Calculated properties

## non-crystalline Ta2O5 with 4.7 surface OH groups per square nanometer, reaction O-H* + MoO2(acac)2 → O-MoO2(acac)* + Hacac (MoO2(acac)2 = bis(acetylacetonato)dioxomolybdenum), cell footprint 1.27 nm²
r2SCAN+rVV10 results
remark: one patch of a glass that a learned potential made; the slab has a lower form
dTS(H–O) of the bond formed in the reaction: 1.18 Å
dTS(Mo–O) of the bond formed in the reaction: 1.91 Å
dTS(O–H) of the bond cleaved in the reaction: 1.23 Å
shorter of the two scissile molybdenum–oxygen bond distances at the transition state: 2.05 Å
molybdenum–oxygen distance in the transition state for the longer of the two such bonds broken in the reaction: 3.37 Å
lower limit on the imaginary-mode wavenumber at the TS: 694 cm-1